crystal  symmetry  case  functional  remark  result
Zr₂Hf₃C₃N₂  No. 8  S-on-C substitution (site 1 of 3), 1 in 9  r2SCAN+SOC  -  density of states within about 0.4 eV of the Fermi level 0.197 states/eV per atom
B3 MgSe  -  Bi-on-Se substitution, 1 in 27  DFT-LDA  -  net spin moment of the cell 0.997 μB; largest spin moment on one atom 0.306 μB
Ba₃As₂Bi  No. 189  -  DFT (PBEsol)  -  energy of formation -0.97 eV per atom
RhTiAs  -  film, in (110) orientation,, about 8 Å thick (on the ordered crystal's own axes)  DFT (PBEsol)  -  electron affinity 4.10 eV
(010) IrSbP surface  No. 14  6.2 Å film  TM  -  calculated band gap 0.52 eV
MoVN₂  No. 187  -  DFT (PBEsol)  -  calculated band gap 0.00 eV
(100) Nb₂ZrC₂ surface  No. 71  9.7 Å film  r2SCAN+SOC  -  density of states within about 0.2 eV of the Fermi level 0.406 states/eV per atom
RhTi₂  No. 139  Mg-on-Rh substitution, 1 in 9  DFT (PBEsol)  -  substitution energy 2.65 eV
(010) CuY₂Ge₆ surface  No. 38  8.0 Å film  r2SCAN meta-GGA  doubtful: it includes the strain energy of another functional's geometry  surface energy 0.88 J/m²
In2Ga3Sb5  I-4m2  (100) surface, 6.7 Å film  HSE06 hybrid DFT  -  ionization potential 4.86 eV
Al₃Fe₄B₂  No. 123  Zn-on-Al substitution (next to 2 Al, 4 B and 8 Fe), 1 in 12  OFR2  -  density of states within about 0.4 eV of the Fermi level 0.609 states/eV per atom
Rb4Cl3Br  I4/mmm  K substituting for Rb (next to 2 Br and 4 Cl), 1 in 16  HSE06 hybrid DFT  -  substitution energy 0.01 eV
MgBaS₂O₈  No. 148  Te-on-S substitution, 1 in 8  DFT-LDA  doubtful: it includes the strain energy of another functional's geometry  substitution energy 4.38 eV
(110) GaZn₂Sc₃ surface  No. 123  9.3 Å film  HSE06 hybrid DFT  -  work function 4.01 eV
SnVS₄  No. 74  neutral vacancy on the vanadium sublattice, 36-atom cell  PBEsol+DMFT  -  largest lasting moment of a d shell in the paramagnet 0.814 μB; largest instantaneous moment of a d shell 1.827 μB
Ti₃Sc  -  film, in (001) orientation,, about 9 Å thick ({0001} on the underlying hexagonal axes), with Sn for the outermost Sc  DFT (PBEsol)  -  density of states within about 0.2 eV of the Fermi level 1.228 states/eV per atom; spin polarisation near the Fermi level 1.09 %; largest spin moment on one atom 0.046 μB